Ag1 Mo1 (space group R-3m) by LDA (remark: doubtful: it includes the strain energy of another functional's geometry) => formation energy from the elements 0.47 eV atom⁻¹
scandium orthotantalate (ScTaO4) (space group Cmc21) by r²SCAN (remark: doubtful: it includes the strain energy of another functional's geometry) => formation energy from the elements -3.36 eV atom⁻¹
Al2 Ga1 Lu1 O6 (space group R3) by r²SCAN => formation energy from the elements -3.11 eV atom⁻¹
Hf1 O8 Pb1 Si2 (space group Pmmm) by GGA-PBE => formation energy from the elements -2.07 eV atom⁻¹
Hf5CN4 (space group I4/m) by MACE-MPA-0 (machine-learned potential) => formation energy from the elements -1.71 eV atom⁻¹
ordered NbS0.5Se1.5 (space group P3m1) by r²SCAN (remark: doubtful: it includes the strain energy of another functional's geometry) => formation energy from the elements -1.03 eV atom⁻¹
HfCrN2 (space group P-6) by PET-OMat-S (machine-learned potential) (remark: not the ground state) => formation energy from the elements -0.92 eV atom⁻¹
Cu1 In1 K1 S3 (space group Imm2) by PBE+D3(BJ) (remark: doubtful: it includes the strain energy of another functional's geometry) => formation energy from the elements -0.47 eV atom⁻¹
Ag1 La1 S1 Te1 (space group P21/c) by PBEsol+D3(BJ) => formation energy from the elements -1.36 eV atom⁻¹
RuCoPd2Si8 (space group P2/m) by GGA-PBEsol (remark: doubtful: it includes the strain energy of another functional's geometry) => formation energy from the elements -0.39 eV atom⁻¹
Mn2 Se3 (space group R-3) by revTPSS (remark: doubtful: it includes the strain energy of another functional's geometry) => formation energy from the elements -0.43 eV atom⁻¹
In1 Sc1 Se2 Te1 (space group R3m) by r²SCAN+rVV10 (remark: doubtful: it includes the strain energy of another functional's geometry) => formation energy from the elements -1.13 eV atom⁻¹
Co1 Fe1 (space group P21/m) by r²SCAN (remark: doubtful: it includes the strain energy of another functional's geometry) => formation energy from the elements -0.12 eV atom⁻¹
WC-type NbN (space group P-6m2) by GGA-PBEsol => formation energy from the elements -1.56 eV atom⁻¹ [experiment: NbN (ε, hexagonal, P63/mmc): formation enthalpy = -234 kJ/mol]
Ca1 F6 Pd1 (space group R-3) by PW91 => formation energy from the elements -2.32 eV atom⁻¹
silver aluminum ditelluride (AgAlTe2) (space group Amm2) by r²SCAN+rVV10 (remark: doubtful: it includes the strain energy of another functional's geometry) => formation energy from the elements -0.15 eV atom⁻¹
TlSbTi2O6 (space group Amm2) by MACE-MPA-0 (machine-learned potential) => formation energy from the elements -2.35 eV atom⁻¹
SnSiO4 (space group F222) by GGA-PBEsol => formation energy from the elements -1.86 eV atom⁻¹
Co5 Cu1 S8 (space group F-43m) by GGA-PBEsol => formation energy from the elements -0.55 eV atom⁻¹
Hf3 O8 Sn1 (space group Amm2) by GGA-PBEsol (remark: doubtful: it includes the strain energy of another functional's geometry) => formation energy from the elements -3.03 eV atom⁻¹
Cl4 Cu1 Ni1 (space group Cmmm) by GGA-PBEsol => formation energy from the elements -0.58 eV atom⁻¹
GaP (space group P63/mmc) by MACE-MPA-0 (machine-learned potential) => formation energy from the elements -0.03 eV atom⁻¹ [experiment: GaP (sphalerite, F-43m): formation enthalpy = -24.4 kcal/mol (298 K, dissociation pressure)]
PtNiGeSi (space group Pmn21) by GGA-PBE => formation energy from the elements -0.48 eV atom⁻¹
Ca1 O6 Sn1 Ti2 (space group Pmm2) by MACE-MPA-0 (machine-learned potential) => formation energy from the elements -2.90 eV atom⁻¹